Relaxed structures from a DFT study of a neutral Be atom on In's site in clean InN(0001)-2×2 with In adatoms

They can include metastable forms and reference structures, such as a clean host or a free molecule. Learned potentials proposed many of the starting structures, and made any amorphous part.

A slab (B3BeF9H9In62N60, net moment 2 μB), relaxed in r2SCAN+rVV10 with the first 45 atoms held:
144
Lattice="12.2549 0 0 -6.1275 10.6131 0 0 0 30" pbc="T T F"
F 0.753 0.077 6
F 2.754 1.078 6
F 8.748 2.382 6
F 6.88 3.615 6
F 8.882 4.616 6
F 2.62 5.92 6
F 0.753 7.153 6
F 2.754 8.154 6
F -3.507 9.457 6
B 2.042 0 6.457
B 8.17 3.538 6.457
B 2.042 7.075 6.457
H 8.17 0 6.987
H -1.021 1.769 6.987
H 5.106 1.769 6.987
H 2.042 3.538 6.987
H -1.021 5.307 6.987
H 5.106 5.307 6.987
H -4.085 7.075 6.987
H -1.021 8.844 6.987
H 5.106 8.844 6.987
N 2.042 0 7.997
N 8.17 0 7.997
N -1.021 1.769 7.997
N 5.106 1.769 7.997
N 2.042 3.538 7.997
N 8.17 3.538 7.997
N -1.021 5.307 7.997
N 5.106 5.307 7.997
N -4.085 7.075 7.997
N 2.042 7.075 7.997
N -1.021 8.844 7.997
N 5.106 8.844 7.997
In 4.085 0 8.685
In 10.213 0 8.685
In 1.021 1.769 8.685
In 7.149 1.769 8.685
In -2.042 3.538 8.685
In 4.085 3.538 8.685
In 1.021 5.307 8.685
In 7.149 5.307 8.685
In -2.043 7.075 8.685
In 4.085 7.075 8.685
In -5.106 8.844 8.685
In 1.021 8.844 8.685
N 4.094 0 10.847
N 10.208 0.002 10.836
N 1.019 1.777 10.844
N 7.144 1.761 10.847
N -2.037 3.535 10.846
N 4.085 3.538 10.836
N 1.021 5.296 10.846
N 7.142 5.312 10.844
N -2.043 7.08 10.836
N 4.094 7.071 10.846
N 7.149 8.838 10.846
N 1.015 8.854 10.844
In 2.044 0.004 11.533
In 8.166 3.538 11.533
In -1.021 5.306 11.54
In 2.04 7.079 11.525
In 5.106 8.844 11.54
In 8.165 -0.001 11.559
In -1.016 1.769 11.551
In 5.107 1.768 11.553
In 2.044 3.533 11.559
In 5.109 5.303 11.559
In 8.167 7.071 11.551
In -1.018 8.848 11.559
N 2.045 0.008 13.704
N 8.164 -0.001 13.722
N -1.011 1.768 13.71
N 5.105 1.771 13.71
N 2.047 3.531 13.722
N 8.162 3.54 13.704
N -1.022 5.308 13.693
N 5.111 5.3 13.722
N 2.037 7.086 13.693
N 8.166 7.066 13.709
N -1.017 8.849 13.721
N 5.105 8.846 13.693
In 4.086 0.007 14.406
In 10.215 -0.001 14.387
In 1.023 1.767 14.431
In 7.143 1.772 14.407
In -2.043 3.54 14.378
In 4.089 3.532 14.415
In 1.02 5.312 14.378
In 7.15 5.304 14.431
In -2.043 7.072 14.386
In 4.081 7.079 14.378
In -5.107 8.845 14.377
In 1.023 8.842 14.431
N -2.039 3.541 16.533
N 1.016 5.311 16.534
N -2.043 7.069 16.539
N 4.084 7.081 16.533
N 7.143 8.842 16.532
N 4.09 10.611 16.54
N 4.091 0.014 16.577
N 1.02 1.768 16.622
N 7.132 1.77 16.577
N 4.092 3.524 16.583
N 7.149 5.306 16.623
N 1.022 8.843 16.622
In 8.196 0.024 17.242
In 11.194 1.771 17.249
In 8.198 3.514 17.245
In 2.047 3.574 17.242
In 5.072 5.32 17.243
In -4.067 7.11 17.249
In -1.055 8.832 17.242
In -4.08 10.577 17.244
In 5.106 1.768 17.312
In -1.021 5.306 17.257
In 2.062 7.042 17.251
In 5.107 8.844 17.257
N 8.227 0.01 19.428
N 11.195 1.771 19.431
N 8.229 3.529 19.432
N 2.021 3.593 19.427
N -1.021 5.307 19.364
N 5.069 5.355 19.43
N 2.062 7.042 19.432
N -4.066 7.111 19.429
N -1.058 8.797 19.428
N 5.106 8.844 19.363
N -4.108 10.558 19.43
N 5.106 1.77 19.484
In 1.015 1.769 19.794
In 7.152 5.312 19.793
In 1.023 8.839 19.794
In 7.371 1.768 20.319
In -2 3.549 20.292
In 3.974 3.729 20.313
In 0.993 5.338 20.287
In -2.057 7.034 20.292
In 4.073 7.117 20.291
In 7.119 8.811 20.296
In -2.152 10.424 20.306
In 4.126 10.604 20.284
Be 5.109 1.771 21.022
In -1.014 5.311 22.289
In 5.102 8.854 22.288

A slab (B3BeF9H9In62N60, net moment 2 μB), relaxed in r2SCAN+rVV10 with the first 45 atoms held:
144
Lattice="12.2549 0 0 -6.1275 10.6131 0 0 0 30" pbc="T T F"
F 0.753 0.077 6
F 2.754 1.078 6
F 8.748 2.382 6
F 6.88 3.615 6
F 8.882 4.616 6
F 2.62 5.92 6
F 0.753 7.153 6
F 2.754 8.154 6
F -3.507 9.457 6
B 2.042 0 6.457
B 8.17 3.538 6.457
B 2.042 7.075 6.457
H 8.17 0 6.987
H -1.021 1.769 6.987
H 5.106 1.769 6.987
H 2.042 3.538 6.987
H -1.021 5.307 6.987
H 5.106 5.307 6.987
H -4.085 7.075 6.987
H -1.021 8.844 6.987
H 5.106 8.844 6.987
N 2.042 0 7.997
N 8.17 0 7.997
N -1.021 1.769 7.997
N 5.106 1.769 7.997
N 2.042 3.538 7.997
N 8.17 3.538 7.997
N -1.021 5.307 7.997
N 5.106 5.307 7.997
N -4.085 7.075 7.997
N 2.042 7.075 7.997
N -1.021 8.844 7.997
N 5.106 8.844 7.997
In 4.085 0 8.685
In 10.213 0 8.685
In 1.021 1.769 8.685
In 7.149 1.769 8.685
In -2.042 3.538 8.685
In 4.085 3.538 8.685
In 1.021 5.307 8.685
In 7.149 5.307 8.685
In -2.043 7.075 8.685
In 4.085 7.075 8.685
In -5.106 8.844 8.685
In 1.021 8.844 8.685
N 10.209 0.002 10.836
N 1.015 1.772 10.842
N 7.149 1.76 10.847
N -2.036 3.535 10.848
N 4.085 3.537 10.837
N 1.016 5.3 10.845
N 7.149 5.313 10.842
N -2.043 7.079 10.836
N 4.093 7.077 10.845
N 7.147 8.837 10.848
N 1.014 8.856 10.845
N -2.035 10.609 10.847
In 2.042 0.002 11.536
In 5.11 1.763 11.545
In 2.036 3.533 11.545
In 8.168 3.539 11.536
In -1.024 5.307 11.548
In 5.113 5.31 11.545
In 2.04 7.08 11.525
In 5.107 8.847 11.548
In -1.019 1.768 11.556
In 8.169 7.073 11.556
In -1.019 8.845 11.563
In 2.04 10.611 11.563
N 2.042 0.007 13.708
N -1.014 1.766 13.715
N 5.111 1.762 13.701
N 2.032 3.53 13.702
N 8.165 3.542 13.709
N -1.026 5.31 13.703
N 5.119 5.312 13.702
N 2.037 7.085 13.692
N 8.17 7.068 13.715
N -1.018 8.845 13.726
N 5.106 8.851 13.703
N 2.041 10.611 13.726
In 4.084 0.004 14.406
In 10.216 0.001 14.409
In 1.021 1.767 14.432
In 7.147 1.772 14.406
In -2.041 3.537 14.391
In 4.085 3.539 14.351
In 1.021 5.311 14.378
In 7.151 5.307 14.432
In -2.044 7.073 14.407
In 4.082 7.079 14.378
In -5.106 8.843 14.391
In 1.023 8.841 14.431
N -2.035 3.533 16.548
N 4.083 3.541 16.493
N 1.022 5.306 16.534
N 4.085 7.075 16.534
N 7.147 8.835 16.548
N 4.088 0.012 16.581
N 10.215 0 16.567
N 1.02 1.771 16.625
N 7.136 1.771 16.582
N 7.146 5.308 16.624
N -2.044 7.072 16.566
N 1.024 8.84 16.62
In 5.086 1.803 17.246
In 2.067 3.572 17.223
In 5.063 5.302 17.224
In 8.188 0.018 17.258
In 11.204 1.769 17.286
In 8.201 3.522 17.252
In -1.013 5.302 17.268
In 2.063 7.042 17.251
In -4.071 7.101 17.285
In -1.047 8.838 17.258
In 5.106 8.835 17.27
In -4.087 10.577 17.253
N 4.934 2.071 19.432
N 8.199 3.518 19.447
N 2.351 3.556 19.42
N 4.935 5.05 19.422
N -0.949 5.273 19.366
N 2.068 7.031 19.431
N 5.099 8.768 19.368
N -4.081 10.577 19.447
N 8.158 0.05 19.46
N -0.993 1.763 19.474
Be 4.069 3.564 19.52
N 8.161 7.048 19.47
N -1.058 8.879 19.461
In 1.113 1.844 19.789
In 7.036 5.267 19.789
In 1.035 8.818 19.835
In 4.086 0.089 20.102
In 7.072 1.813 20.105
In 1.134 5.23 20.241
In 4.095 6.943 20.243
In -2.02 3.533 20.308
In -2.032 7.035 20.284
In 7.143 8.821 20.317
In 4.112 10.583 20.283
In 4.886 2.155 22.15
In -0.892 5.297 22.224
In 5.054 8.738 22.227

A slab (B3BeF9H9In62N60, net moment 2 μB), relaxed in r2SCAN+rVV10 with the first 45 atoms held:
144
Lattice="12.2549 0 0 -6.1275 10.6131 0 0 0 30" pbc="T T F"
F 0.753 0.077 6
F 2.754 1.078 6
F 8.748 2.382 6
F 6.88 3.615 6
F 8.882 4.616 6
F 2.62 5.92 6
F 0.753 7.153 6
F 2.754 8.154 6
F -3.507 9.457 6
B 2.042 0 6.457
B 8.17 3.538 6.457
B 2.042 7.075 6.457
H 8.17 0 6.987
H -1.021 1.769 6.987
H 5.106 1.769 6.987
H 2.042 3.538 6.987
H -1.021 5.307 6.987
H 5.106 5.307 6.987
H -4.085 7.075 6.987
H -1.021 8.844 6.987
H 5.106 8.844 6.987
N 2.042 0 7.997
N 8.17 0 7.997
N -1.021 1.769 7.997
N 5.106 1.769 7.997
N 2.042 3.538 7.997
N 8.17 3.538 7.997
N -1.021 5.307 7.997
N 5.106 5.307 7.997
N -4.085 7.075 7.997
N 2.042 7.075 7.997
N -1.021 8.844 7.997
N 5.106 8.844 7.997
In 4.085 0 8.685
In 10.213 0 8.685
In 1.021 1.769 8.685
In 7.149 1.769 8.685
In -2.042 3.538 8.685
In 4.085 3.538 8.685
In 1.021 5.307 8.685
In 7.149 5.307 8.685
In -2.043 7.075 8.685
In 4.085 7.075 8.685
In -5.106 8.844 8.685
In 1.021 8.844 8.685
N 1.017 1.776 10.843
N -2.038 3.542 10.843
N 4.092 3.539 10.833
N 1.016 5.304 10.843
N 7.144 5.315 10.845
N -2.045 7.08 10.839
N 7.143 8.831 10.845
N 1.016 8.852 10.844
N -2.028 10.612 10.845
N 4.08 10.608 10.833
N 7.147 1.76 10.851
N 4.093 7.072 10.851
In 11.228 1.769 11.537
In 2.045 3.542 11.537
In 8.167 3.542 11.534
In -1.022 5.308 11.55
In 2.04 7.08 11.534
In -4.082 10.608 11.515
In 5.107 1.768 11.555
In 5.112 5.306 11.562
In 8.166 7.071 11.563
In -1.016 8.845 11.563
In 5.106 8.843 11.556
In 2.04 10.607 11.562
N 5.104 1.771 13.715
N 11.224 1.767 13.687
N 2.05 3.546 13.687
N 8.166 3.549 13.704
N -1.022 5.309 13.705
N 5.115 5.3 13.725
N 2.035 7.085 13.704
N 8.165 7.069 13.726
N -1.012 8.845 13.725
N 5.106 8.848 13.716
N -4.081 10.606 13.677
N 2.043 10.602 13.724
In 1.021 1.769 14.346
In 4.077 0 14.399
In 10.216 0.007 14.409
In 7.154 1.771 14.387
In -2.041 3.536 14.391
In 4.077 3.536 14.411
In 1.023 5.305 14.392
In 7.151 5.303 14.447
In -2.041 7.075 14.402
In 4.079 7.072 14.387
In -5.103 8.852 14.401
In 1.023 8.841 14.45
N 1.018 1.775 16.482
N 7.162 1.767 16.547
N -2.029 3.531 16.547
N 1.021 5.292 16.548
N 4.079 7.063 16.547
N 4.068 0.005 16.567
N 10.227 0.015 16.574
N 4.066 3.528 16.577
N 7.151 5.305 16.646
N -2.044 7.079 16.559
N 1.021 8.842 16.649
N -5.107 8.863 16.57
In 2.019 0.044 17.244
In 5.126 1.766 17.235
In 5.092 8.83 17.234
In 8.196 0.03 17.267
In -0.985 1.786 17.26
In 2.009 3.515 17.258
In 8.208 3.503 17.267
In -1.021 5.309 17.261
In 5.068 5.298 17.262
In 2.053 7.026 17.272
In -4.068 7.114 17.263
In -1.063 8.849 17.271
N 1.881 0.275 19.425
N -0.706 1.786 19.423
N 5.151 1.763 19.374
N 1.874 3.271 19.422
N -1.028 5.325 19.365
N 5.076 8.81 19.374
N 8.256 0.028 19.474
N 8.252 3.504 19.454
N 5.044 5.239 19.47
N 2.036 6.989 19.458
N -4.099 7.163 19.468
N -1.091 8.9 19.474
Be 1.013 1.779 19.567
In 7.16 5.298 19.805
In 1.023 8.832 19.809
In 3.941 0.083 20.107
In 10.369 0.1 20.085
In 3.929 3.44 20.059
In -5.12 9.005 20.072
In -1.91 3.475 20.228
In 1.016 5.16 20.236
In 7.216 1.779 20.308
In 4.053 7.016 20.308
In -2.047 7.081 20.306
In 5.134 1.736 22.22
In -1 5.285 22.242
In 5.06 8.843 22.223

A slab (B3BeF9H9In62N60, net moment 2 μB), relaxed in r2SCAN+rVV10 with the first 45 atoms held:
144
Lattice="12.2549 0 0 -6.1275 10.6131 0 0 0 30" pbc="T T F"
F 0.753 0.077 6
F 2.754 1.078 6
F 8.748 2.382 6
F 6.88 3.615 6
F 8.882 4.616 6
F 2.62 5.92 6
F 0.753 7.153 6
F 2.754 8.154 6
F -3.507 9.457 6
B 2.042 0 6.457
B 8.17 3.538 6.457
B 2.042 7.075 6.457
H 8.17 0 6.987
H -1.021 1.769 6.987
H 5.106 1.769 6.987
H 2.042 3.538 6.987
H -1.021 5.307 6.987
H 5.106 5.307 6.987
H -4.085 7.075 6.987
H -1.021 8.844 6.987
H 5.106 8.844 6.987
N 2.042 0 7.997
N 8.17 0 7.997
N -1.021 1.769 7.997
N 5.106 1.769 7.997
N 2.042 3.538 7.997
N 8.17 3.538 7.997
N -1.021 5.307 7.997
N 5.106 5.307 7.997
N -4.085 7.075 7.997
N 2.042 7.075 7.997
N -1.021 8.844 7.997
N 5.106 8.844 7.997
In 4.085 0 8.685
In 10.213 0 8.685
In 1.021 1.769 8.685
In 7.149 1.769 8.685
In -2.042 3.538 8.685
In 4.085 3.538 8.685
In 1.021 5.307 8.685
In 7.149 5.307 8.685
In -2.043 7.075 8.685
In 4.085 7.075 8.685
In -5.106 8.844 8.685
In 1.021 8.844 8.685
N 10.205 0.001 10.837
N 1.022 1.777 10.846
N 7.148 1.76 10.836
N 4.082 3.54 10.826
N 7.142 5.31 10.849
N -2.038 7.081 10.837
N 4.096 7.068 10.848
N -5.105 8.841 10.847
N 1.014 8.856 10.847
N -2.034 10.609 10.838
N -2.04 3.538 10.851
N 1.021 5.291 10.85
In 2.052 0.005 11.538
In -1.016 1.769 11.546
In 5.107 1.769 11.526
In 8.161 3.53 11.541
In -1.021 5.307 11.548
In -4.085 7.073 11.547
In 2.04 7.078 11.519
In 5.108 8.844 11.539
In 8.16 0.006 11.567
In 2.052 3.531 11.569
In 5.104 5.294 11.565
In -1.022 8.854 11.568
N 2.063 0.015 13.707
N 8.149 0.014 13.73
N -1.015 1.766 13.704
N 5.105 1.773 13.65
N 2.068 3.521 13.732
N 8.146 3.52 13.714
N -1.022 5.311 13.71
N 5.1 5.277 13.727
N -4.079 7.076 13.707
N 2.039 7.08 13.686
N 5.108 8.848 13.695
N -1.024 8.866 13.731
In 10.203 -0.001 14.379
In 4.107 0.051 14.442
In 1.019 1.762 14.421
In 10.2 3.532 14.367
In 1.034 5.299 14.371
In 7.151 5.311 14.396
In -2.036 7.087 14.399
In 4.088 7.07 14.365
In 1.024 8.838 14.411
In -5.099 8.86 14.374
In 7.087 1.768 14.457
In 4.114 3.483 14.466
N 10.169 3.532 16.53
N 1.052 5.267 16.535
N 4.109 7.048 16.52
N -5.082 8.892 16.531
N 4.045 10.61 16.535
N 4.217 0.238 16.599
N 0.998 1.761 16.611
N 6.88 1.767 16.631
N 4.214 3.305 16.637
N 7.155 5.333 16.581
N -2.014 7.116 16.571
N 1.032 8.826 16.599
In 2.153 0.018 17.208
In 8.115 0.067 17.174
Be 5.087 1.749 17.194
In 11.176 1.761 17.228
In 2.129 3.509 17.186
In 8.101 3.48 17.154
In 5.074 5.229 17.163
In -1.009 5.29 17.193
In 2.078 7.033 17.213
In -4.074 7.128 17.205
In 5.112 8.847 17.231
In -1.046 8.966 17.188
N 5.053 1.699 19.021
N -0.998 5.258 19.34
N 5.104 8.845 19.335
N 8.191 0.034 19.386
N 11.171 1.767 19.423
N 8.164 3.535 19.358
N 2.047 3.557 19.408
N 5.066 5.326 19.364
N 2.077 7.044 19.4
N -4.07 7.115 19.416
N -1.039 8.841 19.395
N -4.076 10.57 19.393
In 1 1.746 19.746
In 1.042 8.842 19.745
In 7.128 5.326 19.758
In 7.041 1.779 19.856
In 4.143 3.465 19.88
In -2.015 7.047 20.003
In 4.085 0.017 20.159
In 10.151 3.515 20.197
In 1.06 5.321 20.203
In 4.097 7.079 20.249
In 7.135 8.862 20.256
In 4.073 10.598 20.259
In 5.117 1.79 22.109
In -0.964 5.172 22.208
In 5.106 8.835 22.229

A slab (B3BeF9H9In62N60, net moment 2 μB), relaxed in r2SCAN+rVV10 with the first 45 atoms held:
144
Lattice="12.2549 0 0 -6.1275 10.6131 0 0 0 30" pbc="T T F"
F 0.753 0.077 6
F 2.754 1.078 6
F 8.748 2.382 6
F 6.88 3.615 6
F 8.882 4.616 6
F 2.62 5.92 6
F 0.753 7.153 6
F 2.754 8.154 6
F -3.507 9.457 6
B 2.042 0 6.457
B 8.17 3.538 6.457
B 2.042 7.075 6.457
H 8.17 0 6.987
H -1.021 1.769 6.987
H 5.106 1.769 6.987
H 2.042 3.538 6.987
H -1.021 5.307 6.987
H 5.106 5.307 6.987
H -4.085 7.075 6.987
H -1.021 8.844 6.987
H 5.106 8.844 6.987
N 2.042 0 7.997
N 8.17 0 7.997
N -1.021 1.769 7.997
N 5.106 1.769 7.997
N 2.042 3.538 7.997
N 8.17 3.538 7.997
N -1.021 5.307 7.997
N 5.106 5.307 7.997
N -4.085 7.075 7.997
N 2.042 7.075 7.997
N -1.021 8.844 7.997
N 5.106 8.844 7.997
In 4.085 0 8.685
In 10.213 0 8.685
In 1.021 1.769 8.685
In 7.149 1.769 8.685
In -2.042 3.538 8.685
In 4.085 3.538 8.685
In 1.021 5.307 8.685
In 7.149 5.307 8.685
In -2.043 7.075 8.685
In 4.085 7.075 8.685
In -5.106 8.844 8.685
In 1.021 8.844 8.685
N 10.212 0.009 10.837
N 1.016 1.777 10.834
N 7.139 1.76 10.848
N 4.083 3.541 10.828
N 1.02 5.298 10.838
N 7.135 5.316 10.844
N -2.041 7.071 10.837
N -5.103 8.84 10.848
N 1.022 8.846 10.844
N 4.091 0.003 10.853
N -2.03 3.537 10.853
N 4.088 7.066 10.851
In 2.035 0.015 11.539
In 2.04 3.535 11.544
In 8.166 3.542 11.518
In 2.035 7.067 11.544
In -1.016 8.844 11.544
In 5.105 8.842 11.53
In -1.005 1.771 11.565
In 5.098 1.781 11.558
In -1.006 5.305 11.558
In 5.102 5.296 11.57
In 8.168 7.07 11.551
In 2.038 10.61 11.55
N 2.026 0.035 13.712
N -0.986 1.771 13.729
N 5.086 1.799 13.718
N 2.039 3.53 13.676
N 8.158 3.55 13.685
N -0.989 5.306 13.718
N 5.095 5.282 13.735
N 2.026 7.056 13.717
N 8.17 7.066 13.712
N -1.007 8.839 13.702
N 5.105 8.846 13.68
N 2.036 10.607 13.712
In 10.219 0.002 14.371
In 7.138 1.777 14.37
In 10.205 3.541 14.351
In 7.139 5.305 14.426
In -2.033 7.068 14.38
In 4.084 7.081 14.365
In 1.029 8.832 14.425
In -5.108 8.854 14.362
In -2.042 10.612 14.35
In 1.05 1.816 14.503
In 4.027 3.539 14.472
In 1.051 5.261 14.464
N 10.229 0.02 16.524
N 7.103 1.781 16.532
N 10.188 3.546 16.503
N -2.01 7.041 16.54
N 4.094 7.096 16.516
N -5.099 8.87 16.517
N -2.027 10.597 16.503
N 3.81 3.538 16.646
N 1.158 5.07 16.639
N 7.106 5.311 16.623
N 1.047 8.81 16.622
N 1.145 1.984 16.714
In 2.064 0.03 17.161
In 8.19 0.044 17.213
In -1.008 1.806 17.161
In 5.027 1.803 17.173
In 8.175 3.515 17.217
Be 2.063 3.576 17.173
In -0.951 5.255 17.177
In 4.993 5.279 17.194
In 2.073 6.963 17.197
In -4.061 7.117 17.214
In -1.043 8.839 17.215
In 5.111 8.853 17.238
N 2.073 3.599 19.092
N 5.132 1.744 19.323
N -1.057 5.316 19.325
N 5.107 8.845 19.34
N 8.2 0.069 19.407
N 11.201 1.767 19.353
N 8.206 3.539 19.41
N 5.075 5.333 19.405
N -4.044 7.137 19.407
N 2.08 7.064 19.406
N -1.038 8.88 19.409
N -4.075 10.584 19.353
In 1.047 1.817 19.507
In 7.155 5.343 19.738
In 1.049 8.87 19.74
In 4.05 3.52 19.868
In 1.022 5.272 19.882
In 4.032 0.007 20.187
In 10.237 0.01 20.23
In 7.175 1.812 20.212
In -2.016 3.496 20.196
In -2.019 7.121 20.205
In -5.111 8.871 20.235
In 4.096 7.095 20.3
In 5.125 1.721 22.179
In -1.075 5.3 22.185
In 5.134 8.9 22.23

A slab (B3BeF9H9In62N60, net moment 2 μB), relaxed in r2SCAN+rVV10 with the first 45 atoms held:
144
Lattice="12.2549 0 0 -6.1275 10.6131 0 0 0 30" pbc="T T F"
F 0.753 0.077 6
F 2.754 1.078 6
F 8.748 2.382 6
F 6.88 3.615 6
F 8.882 4.616 6
F 2.62 5.92 6
F 0.753 7.153 6
F 2.754 8.154 6
F -3.507 9.457 6
B 2.042 0 6.457
B 8.17 3.538 6.457
B 2.042 7.075 6.457
H 8.17 0 6.987
H -1.021 1.769 6.987
H 5.106 1.769 6.987
H 2.042 3.538 6.987
H -1.021 5.307 6.987
H 5.106 5.307 6.987
H -4.085 7.075 6.987
H -1.021 8.844 6.987
H 5.106 8.844 6.987
N 2.042 0 7.997
N 8.17 0 7.997
N -1.021 1.769 7.997
N 5.106 1.769 7.997
N 2.042 3.538 7.997
N 8.17 3.538 7.997
N -1.021 5.307 7.997
N 5.106 5.307 7.997
N -4.085 7.075 7.997
N 2.042 7.075 7.997
N -1.021 8.844 7.997
N 5.106 8.844 7.997
In 4.085 0 8.685
In 10.213 0 8.685
In 1.021 1.769 8.685
In 7.149 1.769 8.685
In -2.042 3.538 8.685
In 4.085 3.538 8.685
In 1.021 5.307 8.685
In 7.149 5.307 8.685
In -2.043 7.075 8.685
In 4.085 7.075 8.685
In -5.106 8.844 8.685
In 1.021 8.844 8.685
N 10.21 0.002 10.84
N 1.036 1.797 10.848
N -2.033 3.534 10.843
N 4.085 3.539 10.8
N 1.039 5.277 10.85
N 7.118 5.309 10.85
N -2.045 7.079 10.837
N 7.145 8.835 10.843
N 1.015 8.856 10.838
N 4.101 0.025 10.854
N 7.119 1.766 10.852
N 4.103 7.047 10.853
In 2.041 0.005 11.51
In 8.156 0.011 11.544
In -0.999 1.771 11.541
In 8.165 3.539 11.508
In -1.003 5.304 11.524
In 2.041 7.077 11.503
In 8.157 7.06 11.542
In 5.1 8.829 11.533
In -1.023 8.861 11.54
In 5.079 1.818 11.612
In 2.098 3.533 11.617
In 5.082 5.256 11.618
N 8.137 0.035 13.708
N -0.962 1.772 13.704
N 8.176 3.54 13.675
N -0.973 5.306 13.677
N 8.141 7.033 13.706
N 2.03 7.094 13.666
N 5.084 8.805 13.692
N -1.033 8.886 13.702
N -4.098 10.61 13.678
N 4.97 2.003 13.773
N 2.31 3.532 13.78
N 4.979 5.072 13.783
In 10.212 0.003 14.332
In 4.084 0.1 14.32
In 7.056 1.821 14.337
In -2.031 3.544 14.325
In 1.107 5.258 14.319
In 4.079 6.976 14.316
In -2.037 7.071 14.331
In 7.141 8.84 14.341
In 1.113 1.822 14.376
Be 4.082 3.532 14.368
In 7.064 5.254 14.364
In 1.018 8.847 14.381
N 4.082 3.534 16.2
N 4.08 0 16.489
N 10.209 0.002 16.497
N 7.135 1.772 16.519
N -2.029 3.546 16.483
N 1.019 5.307 16.48
N -2.034 7.067 16.489
N 4.077 7.07 16.482
N 7.135 8.842 16.518
N 1.03 1.775 16.589
N 7.153 5.299 16.573
N 1.02 8.84 16.583
In 5.043 5.244 17.047
In 5.049 1.83 17.068
In 2.13 3.581 17.076
In -4.059 7.093 17.148
In 8.181 0.026 17.161
In 11.204 1.777 17.163
In 8.208 3.511 17.152
In -1.004 5.305 17.191
In 2.056 7.034 17.173
In -1.063 8.846 17.166
In 5.079 8.832 17.152
In -4.066 10.588 17.161
N 5.044 1.778 19.243
N 2.098 3.602 19.298
N -1.029 5.307 19.303
N 5.073 5.293 19.263
N 5.059 8.862 19.305
N 8.19 0.024 19.39
N 11.203 1.794 19.359
N 8.197 3.507 19.368
N 2.069 7.035 19.374
N -4.063 7.111 19.366
N -1.06 8.823 19.36
N -4.07 10.597 19.388
In 1.035 1.822 19.648
In 7.142 5.307 19.649
In 1.017 8.822 19.712
In 7.087 1.775 19.944
In 7.109 8.847 19.994
In 4.092 3.581 20.138
In 4.102 7.024 20.109
In -2.023 10.583 20.142
In 10.229 0.059 20.191
In -2.037 3.55 20.234
In 1.016 5.292 20.18
In -2.038 7.06 20.233
In 4.952 1.79 22.164
In -0.983 5.305 22.198
In 4.939 8.805 22.176

A slab (B3BeF9H9In62N60, net moment 2 μB), relaxed in r2SCAN+rVV10 with the first 45 atoms held:
144
Lattice="12.2549 0 0 -6.1275 10.6131 0 0 0 30" pbc="T T F"
F 0.753 0.077 6
F 2.754 1.078 6
F 8.748 2.382 6
F 6.88 3.615 6
F 8.882 4.616 6
F 2.62 5.92 6
F 0.753 7.153 6
F 2.754 8.154 6
F -3.507 9.457 6
B 2.042 0 6.457
B 8.17 3.538 6.457
B 2.042 7.075 6.457
H 8.17 0 6.987
H -1.021 1.769 6.987
H 5.106 1.769 6.987
H 2.042 3.538 6.987
H -1.021 5.307 6.987
H 5.106 5.307 6.987
H -4.085 7.075 6.987
H -1.021 8.844 6.987
H 5.106 8.844 6.987
N 2.042 0 7.997
N 8.17 0 7.997
N -1.021 1.769 7.997
N 5.106 1.769 7.997
N 2.042 3.538 7.997
N 8.17 3.538 7.997
N -1.021 5.307 7.997
N 5.106 5.307 7.997
N -4.085 7.075 7.997
N 2.042 7.075 7.997
N -1.021 8.844 7.997
N 5.106 8.844 7.997
In 4.085 0 8.685
In 10.213 0 8.685
In 1.021 1.769 8.685
In 7.149 1.769 8.685
In -2.042 3.538 8.685
In 4.085 3.538 8.685
In 1.021 5.307 8.685
In 7.149 5.307 8.685
In -2.043 7.075 8.685
In 4.085 7.075 8.685
In -5.106 8.844 8.685
In 1.021 8.844 8.685
N 10.227 0.02 10.841
N 1.017 1.778 10.806
N 7.15 1.76 10.845
N 4.06 3.535 10.841
N 7.143 5.315 10.846
N -2.046 7.082 10.832
N 4.092 7.07 10.846
N 1.017 8.853 10.844
N 4.068 0.004 10.854
N -2.019 3.516 10.851
N 1.029 5.274 10.85
N -5.101 8.861 10.853
In 5.105 1.769 11.528
In 8.184 3.54 11.515
In -1.019 5.305 11.519
In 5.101 5.292 11.545
In 2.032 7.065 11.515
In 8.16 7.087 11.544
In 5.108 8.846 11.528
In -1.025 8.858 11.543
In 2.056 10.609 11.545
In 2.013 0.049 11.591
In -0.964 1.769 11.613
In 2.014 3.488 11.615
N 5.117 1.772 13.681
N 8.213 3.544 13.686
N -1.028 5.322 13.667
N 5.086 5.261 13.71
N 2.011 7.044 13.685
N 8.146 7.113 13.708
N 5.098 8.837 13.682
N -1.037 8.882 13.704
N 2.088 10.606 13.708
N 1.905 0.235 13.765
N -0.752 1.769 13.776
N 1.909 3.305 13.778
In 3.995 0.048 14.321
In 10.299 0.054 14.338
In 7.162 1.772 14.332
In -1.956 3.494 14.32
In 3.995 3.484 14.346
In 1.018 5.211 14.325
In -2.043 7.082 14.343
In 4.071 7.067 14.326
In -5.107 8.948 14.332
Be 1.019 1.773 14.361
In 7.152 5.305 14.378
In 1.022 8.841 14.392
N 1.017 1.779 16.24
N 4.079 0.002 16.49
N 10.217 0.003 16.512
N 7.158 1.77 16.498
N 4.084 3.524 16.525
N -2.032 3.55 16.481
N 1.011 5.305 16.488
N -2.038 7.076 16.501
N 4.073 7.068 16.488
N 7.138 8.854 16.511
N 7.154 5.309 16.582
N 1.018 8.842 16.598
In 2.013 0.062 17.048
In -0.973 1.785 17.06
In 2.003 3.503 17.062
In 5.089 8.831 17.15
In 8.193 0.031 17.175
In 5.12 1.749 17.155
In 8.212 3.508 17.169
In -1.02 5.31 17.194
In 5.071 5.308 17.155
In 2.052 7.024 17.19
In -4.061 7.117 17.162
In -1.072 8.851 17.186
N 2.034 0.025 19.284
N 5.137 1.735 19.307
N 11.213 1.801 19.289
N 2.042 3.57 19.305
N -1.025 5.325 19.306
N 5.068 8.814 19.301
N 8.183 0.04 19.401
N 8.201 3.52 19.364
N 5.079 5.317 19.375
N 2.063 7.04 19.384
N -4.059 7.124 19.38
N -1.075 8.851 19.39
In 7.164 5.316 19.706
In 1.01 8.836 19.711
In 1.003 1.802 19.76
In 4.082 3.51 19.938
In 10.247 0.034 20.022
In -5.123 8.887 19.968
In -2.099 10.607 20.142
In 7.177 1.808 20.19
In -2.027 3.549 20.185
In 1.014 5.303 20.198
In -2.033 7.071 20.244
In 4.058 7.042 20.261
In 5.122 1.669 22.176
In -1 5.27 22.198
In 5.106 8.873 22.168
